DFT results

[HSE] ordered GeS₀.₅Se₀.₅, neutral S-on-Se antisite (S(Se)) in a sheet, 32-atom cell: theoretical widest gap near the Fermi level = 1.964 eV, theoretical gap between filled and empty levels = 1.964 eV